ωB97M-V//ωB97X-D3(BJ) predicts that gaseous TiCl (name: titanium monochloride) has a contribution of titanium 4s atomic orbitals to the molecular orbital that loses an electron on vertical ionization of 74 %, a contribution of titanium 3d atomic orbitals to the molecular orbital that loses an electron on vertical ionization of 20 %, a proportion of the orbital losing an electron on vertical ionization that is not described by the free atoms' occupied shells of 6 % and a r_rms of the orbital vacated on vertical ionisation of 1.9 angstrom. ωB97M-V//ωB97X-D3(BJ) predicts that gaseous TiF(NH3) (name: amminefluorotitanium) (remark: a ground state's spin is unsure) has a contribution of titanium 4s atomic orbitals to the molecular orbital that loses an electron on vertical ionization of 62 %, a contribution of titanium 3d atomic orbitals to the molecular orbital that loses an electron on vertical ionization of 31 % and a r_rms of the orbital vacated on vertical ionisation of 2.0 angstrom.